Calculations on FeNiB [No. 69] (uniaxial strain ∥ [001]: +3%, transverse dimensions constant) with DFT (PBE) yield a net magnetization of 0.7 μB/atom.